Relaxed structures from a DFT study of Al(CH3)3 adsorbed on Rh(211) precovered with 7.5 CH3 per nm²

They can include metastable forms and reference structures, such as a clean host or a free molecule. Learned potentials proposed many of the starting structures, and made any amorphous part.

A slab (AlC11H33Rh72), relaxed in rev-vdW-DF2 with the first 36 atoms held:
117
Lattice="10.4379 0 0 -2.0876 10.227 0 0 0 27.5" pbc="T T F"
Rh 9.394 0.852 6
Rh 7.307 2.557 6
Rh 5.219 4.261 6
Rh 3.131 5.966 6
Rh 1.044 7.67 6
Rh -1.044 9.375 6
Rh 3.479 0 6.778
Rh 1.392 1.704 6.778
Rh -0.696 3.409 6.778
Rh 7.654 5.114 6.778
Rh 5.567 6.818 6.778
Rh 3.479 8.523 6.778
Rh 5.915 0.852 7.556
Rh 3.827 2.557 7.556
Rh 1.74 4.261 7.556
Rh -0.348 5.966 7.556
Rh 8.002 7.67 7.556
Rh 5.915 9.375 7.556
Rh 0 0 8.334
Rh 8.35 1.704 8.334
Rh 6.263 3.409 8.334
Rh 4.175 5.114 8.334
Rh 2.088 6.818 8.334
Rh 0 8.523 8.334
Rh 2.436 0.852 9.112
Rh 0.348 2.557 9.112
Rh 8.698 4.261 9.112
Rh 6.611 5.966 9.112
Rh 4.523 7.67 9.112
Rh 2.436 9.375 9.112
Rh 6.959 0 9.89
Rh 4.871 1.704 9.89
Rh 2.783 3.409 9.89
Rh 0.696 5.114 9.89
Rh -1.392 6.818 9.89
Rh 6.959 8.523 9.89
Rh 5.215 4.255 10.632
Rh -1.049 9.371 10.637
Rh 9.38 0.835 10.665
Rh 7.296 2.533 10.664
Rh 3.12 5.951 10.66
Rh 1.036 7.649 10.658
Rh 1.393 1.676 11.44
Rh 9.729 3.379 11.403
Rh 7.642 5.101 11.409
Rh 5.569 6.804 11.413
Rh 3.464 8.498 11.403
Rh 1.374 10.215 11.423
Rh 5.896 0.86 12.216
Rh 3.827 2.548 12.233
Rh 1.749 4.255 12.19
Rh -0.349 5.969 12.197
Rh 8.004 7.668 12.194
Rh 5.925 9.374 12.195
Rh 6.251 3.415 12.982
Rh 4.207 5.117 12.976
Rh -0.028 8.509 12.979
Rh 8.35 10.205 13.012
Rh 8.348 1.708 13.109
Rh 2.093 6.826 13.108
Rh 0.38 2.549 13.683
Rh 8.695 4.277 13.665
Rh 4.571 7.648 13.675
Rh 2.437 9.388 13.669
Rh 6.617 5.929 13.833
Rh 2.416 0.808 13.883
Rh 4.884 1.671 14.54
Rh 2.803 3.477 14.475
Rh 0.628 4.994 14.527
Rh 9.021 6.766 14.495
Rh 6.96 8.498 14.484
Rh 4.8 10.088 14.536
C 8.291 1.719 15.186
C 1.879 6.963 15.176
H -0.399 9.181 15.38
H 7.937 2.704 15.535
H 1.405 7.917 15.457
H 9.294 1.498 15.577
H 2.868 6.876 15.636
H 7.622 1.006 15.789
H 5.844 4.326 15.758
C 6.46 5.23 15.793
H 1.255 6.215 15.785
C -0.056 10.148 15.781
H 3.853 5.307 15.861
H 0.278 2.791 16.177
C 0.049 3.867 16.225
H 7.446 4.998 16.216
Al 3.062 1.893 16.273
C 3.351 4.431 16.288
H 4.499 7.963 16.261
C 4.187 9.02 16.26
H 1.189 0.334 16.354
H 9.413 3.985 16.418
H 5.975 6.009 16.402
H 3.098 9.067 16.392
C 7.23 9.027 16.471
H 0.773 9.888 16.474
H 6.197 2.176 16.581
C -1.124 6.838 16.565
C 5.203 1.736 16.737
H 8.293 9.032 16.712
H 6.796 9.999 16.725
H -0.581 7.756 16.825
H 2.486 4.744 16.881
H -0.569 5.976 16.942
H 4.084 3.977 16.967
H 8.318 6.848 17.02
H 6.72 8.235 17.04
H 0.619 4.282 17.069
H 4.689 9.517 17.101
H 5.315 0.758 17.216
H 4.766 2.409 17.499
H 1.226 1.846 18.132
C 2.325 1.9 18.108
H 2.702 1.026 18.666
H 2.622 2.801 18.666

A slab (AlC11H33Rh72), relaxed in rev-vdW-DF2 with the first 36 atoms held:
117
Lattice="10.4379 0 0 -2.0876 10.227 0 0 0 27.5" pbc="T T F"
Rh 9.394 0.852 6
Rh 7.307 2.557 6
Rh 5.219 4.261 6
Rh 3.131 5.966 6
Rh 1.044 7.67 6
Rh -1.044 9.375 6
Rh 3.479 0 6.778
Rh 1.392 1.704 6.778
Rh -0.696 3.409 6.778
Rh 7.654 5.114 6.778
Rh 5.567 6.818 6.778
Rh 3.479 8.523 6.778
Rh 5.915 0.852 7.556
Rh 3.827 2.557 7.556
Rh 1.74 4.261 7.556
Rh -0.348 5.966 7.556
Rh 8.002 7.67 7.556
Rh 5.915 9.375 7.556
Rh 0 0 8.334
Rh 8.35 1.704 8.334
Rh 6.263 3.409 8.334
Rh 4.175 5.114 8.334
Rh 2.088 6.818 8.334
Rh 0 8.523 8.334
Rh 2.436 0.852 9.112
Rh 0.348 2.557 9.112
Rh 8.698 4.261 9.112
Rh 6.611 5.966 9.112
Rh 4.523 7.67 9.112
Rh 2.436 9.375 9.112
Rh 6.959 0 9.89
Rh 4.871 1.704 9.89
Rh 2.783 3.409 9.89
Rh 0.696 5.114 9.89
Rh -1.392 6.818 9.89
Rh 6.959 8.523 9.89
Rh 5.216 4.252 10.648
Rh -1.047 9.365 10.646
Rh 9.39 0.854 10.652
Rh 7.311 2.548 10.652
Rh 3.129 5.967 10.653
Rh 1.048 7.661 10.651
Rh 1.37 1.691 11.422
Rh 7.654 5.087 11.425
Rh 5.545 6.804 11.424
Rh 3.463 8.496 11.448
Rh 1.391 10.2 11.424
Rh 9.722 3.385 11.451
Rh 5.909 0.843 12.204
Rh 3.829 2.554 12.175
Rh 1.734 4.275 12.181
Rh -0.354 5.955 12.206
Rh 8.003 7.667 12.175
Rh 5.91 9.387 12.182
Rh 8.337 1.682 13.034
Rh 6.275 3.405 12.998
Rh 4.168 5.106 13.004
Rh 2.076 6.796 13.034
Rh 0.012 8.518 12.995
Rh 8.343 10.219 12.999
Rh 2.426 0.813 13.676
Rh 6.603 5.927 13.678
Rh 0.37 2.515 13.811
Rh 8.669 4.234 13.849
Rh 4.545 7.628 13.822
Rh 2.408 9.351 13.832
Rh 4.888 1.709 14.43
Rh 2.811 3.355 14.433
Rh -1.375 6.824 14.431
Rh 6.989 8.471 14.433
Rh 0.676 5.058 14.476
Rh 4.849 10.169 14.475
C 0.383 1.733 15.757
C 4.54 6.877 15.786
H 0.806 8.648 15.834
C 1.8 9.117 15.823
H 1.162 0.964 15.912
H 9.834 1.275 15.906
H 7.101 3.503 15.882
C 8.089 3.984 15.859
H 3.555 6.414 15.925
H 5.325 6.118 15.953
C 3.946 2.927 16.147
C 8.153 8.072 16.14
H 4.799 2.179 16.318
H 8.856 3.341 16.316
H 8.048 4.972 16.347
H -1.469 7.288 16.325
H 2.537 8.468 16.312
H 1.756 10.089 16.338
H -1.834 9.029 16.445
C 7.309 0.313 16.463
H 0.549 2.558 16.462
H 4.364 3.893 16.468
C 1.06 5.443 16.46
H 4.687 7.713 16.483
H 7.482 1.386 16.616
H 1.157 6.526 16.624
H 3.158 2.573 16.834
H 1.979 4.933 16.784
H 7.352 7.76 16.83
H 6.097 9.969 16.808
H 0.194 5.042 17.01
H 4.319 10.21 17.003
H 6.098 2.243 18.497
H 9.468 1.741 18.562
H 5.479 3.915 18.567
H -1.189 6.257 18.638
H 0.12 3.13 18.805
H 7.484 6.466 18.793
Al 8.067 3.925 18.866
C 6.231 3.224 18.978
C 9.589 2.696 19.096
C 8.343 5.859 19.121
H 5.978 3.085 20.045
H 9.667 2.446 20.17
H 8.464 6.05 20.203

A slab (AlC11H33Rh72), relaxed in rev-vdW-DF2 with the first 36 atoms held:
117
Lattice="10.4379 0 0 -2.0876 10.227 0 0 0 27.5" pbc="T T F"
Rh 9.394 0.852 6
Rh 7.307 2.557 6
Rh 5.219 4.261 6
Rh 3.131 5.966 6
Rh 1.044 7.67 6
Rh -1.044 9.375 6
Rh 3.479 0 6.778
Rh 1.392 1.704 6.778
Rh -0.696 3.409 6.778
Rh 7.654 5.114 6.778
Rh 5.567 6.818 6.778
Rh 3.479 8.523 6.778
Rh 5.915 0.852 7.556
Rh 3.827 2.557 7.556
Rh 1.74 4.261 7.556
Rh -0.348 5.966 7.556
Rh 8.002 7.67 7.556
Rh 5.915 9.375 7.556
Rh 0 0 8.334
Rh 8.35 1.704 8.334
Rh 6.263 3.409 8.334
Rh 4.175 5.114 8.334
Rh 2.088 6.818 8.334
Rh 0 8.523 8.334
Rh 2.436 0.852 9.112
Rh 0.348 2.557 9.112
Rh 8.698 4.261 9.112
Rh 6.611 5.966 9.112
Rh 4.523 7.67 9.112
Rh 2.436 9.375 9.112
Rh 6.959 0 9.89
Rh 4.871 1.704 9.89
Rh 2.783 3.409 9.89
Rh 0.696 5.114 9.89
Rh -1.392 6.818 9.89
Rh 6.959 8.523 9.89
Rh 9.399 0.858 10.645
Rh 5.217 4.249 10.644
Rh 3.13 5.958 10.641
Rh 1.036 7.668 10.646
Rh -1.044 9.373 10.649
Rh 7.307 2.56 10.65
Rh 9.728 3.395 11.448
Rh 7.649 5.09 11.44
Rh 5.562 6.799 11.404
Rh 3.455 8.507 11.414
Rh 1.398 1.686 11.466
Rh 1.37 10.209 11.456
Rh 5.891 0.857 12.188
Rh 3.825 2.538 12.235
Rh 1.731 4.244 12.192
Rh -0.353 5.958 12.201
Rh 7.997 7.67 12.199
Rh 5.917 9.389 12.172
Rh 0.022 -0.001 12.971
Rh 8.314 1.72 12.984
Rh 6.248 3.42 13.001
Rh 4.174 5.098 12.987
Rh 2.065 6.77 12.993
Rh -0.001 8.491 13.002
Rh 4.499 7.625 13.651
Rh 0.312 2.524 13.795
Rh 8.661 4.276 13.834
Rh 6.577 5.984 13.773
Rh 2.463 9.299 13.782
Rh 2.459 0.818 13.881
Rh 6.957 8.539 14.4
Rh 4.892 10.155 14.424
Rh 4.953 1.671 14.51
Rh 2.769 3.454 14.49
Rh 0.637 5.065 14.502
Rh 9.013 6.85 14.482
H -0.251 9.263 15.377
H 10.248 0.526 15.522
C 10.043 1.602 15.529
H 8.962 1.735 15.604
C 2.517 8.289 15.627
C 5.901 6.115 15.742
H 3.26 7.478 15.716
H 7.184 3.337 15.801
C 8.082 3.966 15.825
H 1.527 7.838 15.768
H 4.937 6.62 15.894
C 0.105 10.187 15.854
H 5.787 5.055 15.976
H 3.323 5.39 16.02
C 5.744 9.463 16.227
Al 3.182 1.824 16.286
H 8.902 3.467 16.339
C 3.369 4.334 16.311
H 7.862 4.908 16.326
H 6.623 8.763 16.349
H 0.121 2.103 16.364
H 6.642 6.575 16.403
H 2.741 9.034 16.401
H 1.375 0.325 16.486
H 6.445 1.481 16.464
C -1.383 7.501 16.466
H 0.941 9.848 16.488
H 4.4 4.104 16.595
C 0.507 5.052 16.572
C 5.367 1.556 16.663
H 8.605 8.484 16.651
H 4.917 8.94 16.73
H 8.132 0.139 16.778
H -0.331 7.536 16.779
H 0.778 4.043 16.906
H -0.501 5.284 16.909
H 1.223 5.792 16.957
H 8.522 6.738 17.053
H 2.712 4.194 17.173
H 5.118 0.664 17.265
H 5.259 2.449 17.304
C 2.624 1.883 18.184
H 1.567 2.177 18.295
H 2.729 0.889 18.65
H 3.221 2.592 18.777

A slab (AlC11H33Rh72), relaxed in rev-vdW-DF2 with the first 36 atoms held:
117
Lattice="10.4379 0 0 -2.0876 10.227 0 0 0 27.5" pbc="T T F"
Rh 9.394 0.852 6
Rh 7.307 2.557 6
Rh 5.219 4.261 6
Rh 3.131 5.966 6
Rh 1.044 7.67 6
Rh -1.044 9.375 6
Rh 3.479 0 6.778
Rh 1.392 1.704 6.778
Rh -0.696 3.409 6.778
Rh 7.654 5.114 6.778
Rh 5.567 6.818 6.778
Rh 3.479 8.523 6.778
Rh 5.915 0.852 7.556
Rh 3.827 2.557 7.556
Rh 1.74 4.261 7.556
Rh -0.348 5.966 7.556
Rh 8.002 7.67 7.556
Rh 5.915 9.375 7.556
Rh 0 0 8.334
Rh 8.35 1.704 8.334
Rh 6.263 3.409 8.334
Rh 4.175 5.114 8.334
Rh 2.088 6.818 8.334
Rh 0 8.523 8.334
Rh 2.436 0.852 9.112
Rh 0.348 2.557 9.112
Rh 8.698 4.261 9.112
Rh 6.611 5.966 9.112
Rh 4.523 7.67 9.112
Rh 2.436 9.375 9.112
Rh 6.959 0 9.89
Rh 4.871 1.704 9.89
Rh 2.783 3.409 9.89
Rh 0.696 5.114 9.89
Rh -1.392 6.818 9.89
Rh 6.959 8.523 9.89
Rh 5.215 4.252 10.647
Rh -1.048 9.367 10.647
Rh 9.39 0.854 10.654
Rh 7.311 2.548 10.651
Rh 3.127 5.967 10.653
Rh 1.048 7.662 10.651
Rh 1.368 1.692 11.425
Rh 7.653 5.088 11.422
Rh 5.544 6.805 11.423
Rh 3.463 8.496 11.446
Rh 1.39 10.201 11.42
Rh 9.727 3.382 11.452
Rh 5.908 0.845 12.201
Rh 3.826 2.556 12.175
Rh 1.734 4.274 12.185
Rh -0.354 5.958 12.202
Rh 8.002 7.67 12.176
Rh 5.911 9.387 12.183
Rh 8.336 1.683 13.034
Rh 6.272 3.407 12.994
Rh 4.167 5.107 13.004
Rh 2.074 6.797 13.033
Rh 0.01 8.52 12.994
Rh 8.342 10.221 13.007
Rh 2.424 0.818 13.675
Rh 6.599 5.931 13.675
Rh 0.361 2.512 13.838
Rh 8.664 4.24 13.834
Rh 4.542 7.632 13.82
Rh 2.405 9.354 13.822
Rh 4.883 1.711 14.428
Rh 2.808 3.354 14.436
Rh -1.379 6.824 14.427
Rh 6.988 8.473 14.438
Rh 0.665 5.059 14.472
Rh 4.838 10.175 14.468
C 0.309 1.785 15.82
H 7.05 3.531 15.826
C 8.036 4.018 15.82
C 4.527 6.894 15.788
H 0.783 8.7 15.826
C 1.796 9.128 15.81
H 3.547 6.417 15.921
H 1.09 1.024 15.99
H 9.752 1.337 15.951
H 5.321 6.147 15.965
C 3.973 2.967 16.148
C 8.134 8.038 16.157
H 4.779 2.178 16.338
H 8.779 3.388 16.324
H 7.97 4.993 16.328
H -1.472 7.271 16.333
H 2.509 8.448 16.293
H 1.796 10.097 16.33
H 4.427 3.926 16.441
C 1.023 5.505 16.446
C 7.246 0.355 16.454
H 0.462 2.644 16.49
H 4.656 7.736 16.483
H 8.566 8.999 16.478
H 7.399 1.431 16.617
H 1.195 6.582 16.574
H 3.162 2.67 16.835
H 1.899 4.941 16.801
H 7.329 7.704 16.833
H 6.043 10.024 16.792
H 6.351 0.001 16.993
H 0.123 5.185 16.995
H 0.175 10.024 18.133
H 2.957 1.349 18.663
H 9.539 3.559 18.82
H 7.373 9.301 18.849
C 2.19 0.594 18.892
H 0.839 3.882 19.045
Al 0.363 1.307 19.066
H 8.345 0.424 19.184
C 0.011 3.222 19.344
C 9.347 0.024 19.395
H 2.479 0.125 19.85
H -0.172 3.401 20.419
H 7.278 9.991 20.47

A slab (AlC11H33Rh72), relaxed in rev-vdW-DF2 with the first 36 atoms held:
117
Lattice="10.4379 0 0 -2.0876 10.227 0 0 0 27.5" pbc="T T F"
Rh 9.394 0.852 6
Rh 7.307 2.557 6
Rh 5.219 4.261 6
Rh 3.131 5.966 6
Rh 1.044 7.67 6
Rh -1.044 9.375 6
Rh 3.479 0 6.778
Rh 1.392 1.704 6.778
Rh -0.696 3.409 6.778
Rh 7.654 5.114 6.778
Rh 5.567 6.818 6.778
Rh 3.479 8.523 6.778
Rh 5.915 0.852 7.556
Rh 3.827 2.557 7.556
Rh 1.74 4.261 7.556
Rh -0.348 5.966 7.556
Rh 8.002 7.67 7.556
Rh 5.915 9.375 7.556
Rh 0 0 8.334
Rh 8.35 1.704 8.334
Rh 6.263 3.409 8.334
Rh 4.175 5.114 8.334
Rh 2.088 6.818 8.334
Rh 0 8.523 8.334
Rh 2.436 0.852 9.112
Rh 0.348 2.557 9.112
Rh 8.698 4.261 9.112
Rh 6.611 5.966 9.112
Rh 4.523 7.67 9.112
Rh 2.436 9.375 9.112
Rh 6.959 0 9.89
Rh 4.871 1.704 9.89
Rh 2.783 3.409 9.89
Rh 0.696 5.114 9.89
Rh -1.392 6.818 9.89
Rh 6.959 8.523 9.89
Rh 9.39 0.838 10.648
Rh 7.301 2.542 10.647
Rh 5.213 4.251 10.625
Rh 1.031 7.666 10.642
Rh -1.043 9.375 10.643
Rh 3.113 5.954 10.661
Rh 9.743 3.389 11.402
Rh 7.632 5.098 11.415
Rh 5.553 6.795 11.419
Rh 3.463 8.497 11.419
Rh 1.38 10.213 11.428
Rh 1.38 1.687 11.452
Rh 5.912 0.828 12.217
Rh 3.819 2.558 12.218
Rh 1.749 4.279 12.225
Rh -0.344 5.966 12.245
Rh 7.985 7.668 12.197
Rh 5.933 9.375 12.175
Rh 6.211 3.404 12.957
Rh 4.19 5.106 13.025
Rh 2.071 6.826 13.037
Rh 0.002 8.522 12.975
Rh 8.345 10.217 12.999
Rh 8.365 1.719 13.068
Rh 0.413 2.585 13.718
Rh 8.704 4.264 13.674
Rh 4.532 7.648 13.702
Rh 2.401 0.82 13.807
Rh 6.593 5.912 13.809
Rh 2.418 9.357 13.789
Rh 9.039 6.82 14.407
Rh 4.863 10.145 14.39
Rh 4.854 1.628 14.509
Rh 2.861 3.454 14.529
Rh 6.969 8.495 14.604
Rh 0.618 5.077 14.754
C 8.075 2.371 15.025
Al 3.073 5.906 15.227
H 7.038 2.197 15.346
H 8.186 3.47 15.308
C 1.608 0.317 15.678
H 0.524 0.475 15.738
H 8.781 1.846 15.674
H 0.201 2.443 15.725
H 5.909 4.219 15.728
C 6.434 5.18 15.751
C 2.207 9 15.814
H -0.274 9.48 15.817
H 1.619 8.082 15.861
C 0.192 3.5 16.103
H 7.419 5.066 16.226
H 8.835 6.899 16.245
H 5.853 5.921 16.303
C 8.067 7.746 16.252
H 3.187 8.858 16.272
C 6.122 9.553 16.257
H 1.68 9.811 16.31
H 5.211 10.22 16.278
H 2.117 0.919 16.443
H 9.635 3.676 16.522
C 5.243 1.534 16.579
C 3.177 3.606 16.604
H 6.933 10.198 16.629
C 0.484 5.981 16.687
H 0.492 7.076 16.67
H 4.485 7.404 16.83
H 8.57 8.584 16.751
H 5.827 0.666 16.896
H 5.745 2.451 16.921
H 2.818 2.626 16.941
H 0.923 3.508 16.91
H 4.226 3.736 16.875
H 7.303 7.305 16.905
C 3.74 6.613 16.985
H 5.879 8.79 17.006
H 4.26 1.451 17.052
H 2.592 4.369 17.126
H -0.443 5.642 17.169
H 1.309 5.638 17.324
H 4.211 5.82 17.58
H 2.923 7.045 17.579

A slab (AlC11H33Rh72), relaxed in rev-vdW-DF2 with the first 36 atoms held:
117
Lattice="10.4379 0 0 -2.0876 10.227 0 0 0 27.5" pbc="T T F"
Rh 9.394 0.852 6
Rh 7.307 2.557 6
Rh 5.219 4.261 6
Rh 3.131 5.966 6
Rh 1.044 7.67 6
Rh -1.044 9.375 6
Rh 3.479 0 6.778
Rh 1.392 1.704 6.778
Rh -0.696 3.409 6.778
Rh 7.654 5.114 6.778
Rh 5.567 6.818 6.778
Rh 3.479 8.523 6.778
Rh 5.915 0.852 7.556
Rh 3.827 2.557 7.556
Rh 1.74 4.261 7.556
Rh -0.348 5.966 7.556
Rh 8.002 7.67 7.556
Rh 5.915 9.375 7.556
Rh 0 0 8.334
Rh 8.35 1.704 8.334
Rh 6.263 3.409 8.334
Rh 4.175 5.114 8.334
Rh 2.088 6.818 8.334
Rh 0 8.523 8.334
Rh 2.436 0.852 9.112
Rh 0.348 2.557 9.112
Rh 8.698 4.261 9.112
Rh 6.611 5.966 9.112
Rh 4.523 7.67 9.112
Rh 2.436 9.375 9.112
Rh 6.959 0 9.89
Rh 4.871 1.704 9.89
Rh 2.783 3.409 9.89
Rh 0.696 5.114 9.89
Rh -1.392 6.818 9.89
Rh 6.959 8.523 9.89
Rh 5.217 4.252 10.648
Rh -1.047 9.365 10.646
Rh 9.39 0.854 10.652
Rh 7.311 2.548 10.652
Rh 3.129 5.967 10.653
Rh 1.048 7.661 10.651
Rh 1.37 1.691 11.422
Rh 7.654 5.087 11.425
Rh 5.545 6.804 11.424
Rh 3.463 8.496 11.448
Rh 1.391 10.2 11.424
Rh 9.722 3.385 11.451
Rh 5.909 0.843 12.204
Rh 3.829 2.555 12.175
Rh 1.734 4.275 12.181
Rh -0.354 5.956 12.206
Rh 8.003 7.667 12.175
Rh 5.91 9.387 12.182
Rh 8.337 1.682 13.034
Rh 6.275 3.405 12.999
Rh 4.168 5.106 13.004
Rh 2.076 6.796 13.034
Rh 0.012 8.518 12.995
Rh 8.343 10.218 12.999
Rh 2.426 0.813 13.676
Rh 6.603 5.927 13.678
Rh 0.37 2.515 13.81
Rh 8.67 4.235 13.849
Rh 4.545 7.628 13.822
Rh 2.408 9.351 13.833
Rh 4.888 1.709 14.43
Rh 2.812 3.355 14.433
Rh -1.375 6.824 14.431
Rh 6.989 8.471 14.434
Rh 0.677 5.057 14.475
Rh 4.849 10.17 14.475
C 0.384 1.729 15.755
C 4.54 6.88 15.786
H 0.805 8.643 15.832
C 1.798 9.114 15.822
H 1.162 0.959 15.909
H 9.835 1.272 15.905
H 7.1 3.523 15.887
C 8.095 3.987 15.861
H 3.554 6.419 15.926
H 5.323 6.118 15.954
C 3.943 2.922 16.148
C 8.149 8.068 16.142
H 4.796 2.173 16.318
H 8.854 3.33 16.312
H -1.471 7.286 16.326
H 2.535 8.467 16.312
H 1.751 10.086 16.338
H 8.072 4.974 16.352
C 7.303 0.319 16.463
H 0.551 2.553 16.462
H 4.36 3.887 16.472
C 1.068 5.437 16.459
H 4.69 7.715 16.483
H -1.841 9.025 16.451
H 7.466 1.394 16.617
H 1.141 6.52 16.63
H 3.153 2.567 16.832
H 1.999 4.945 16.776
H 7.347 7.752 16.829
H 6.096 9.983 16.808
H 0.214 5.012 17.011
H 4.316 10.208 17.004
H 6.079 2.319 18.49
H 5.507 4.009 18.541
H 9.43 1.727 18.556
H -1.108 6.25 18.635
H 0.12 3.084 18.81
H 7.575 6.506 18.828
Al 8.09 3.948 18.866
C 6.234 3.3 18.965
C 9.576 2.675 19.095
C 8.423 5.872 19.132
H 5.965 3.176 20.03
H 9.643 2.418 20.168
H 8.571 6.047 20.213
